Within r²SCAN, an O atom (bonded to 2 In, 1 Ga and 1 Zn; 3.63 Å from the defect) at an O vacancy (charge +2; the missing O was bonded to 3 In and 1 Zn; nearest metals In at 2.1 Å, Zn at 2.2 Å, In at 2.4 Å, In at 2.9 Å and Ga at 3.0 Å) in amorphous InGaZnO4 (remark: such values missed their lab check; a learned potential made the glass) is found to have a quadrupole coupling C_Q of ¹⁷O of 1.88 MHz and a field-gradient asymmetry η of 0.66.
Within LAK on r2SCAN geometries, an O atom (bonded to 3 In and 1 Zn at 1.93 to 2.26 Å) in amorphous In-Ga-Zn-O (In:Ga:Zn = 5:1:3) (defect-free, melt-quenched sample 2) (remark: such values missed their lab check; a learned potential made the glass) is found to have a quadrupole coupling C_Q of ¹⁷O of 2.17 MHz.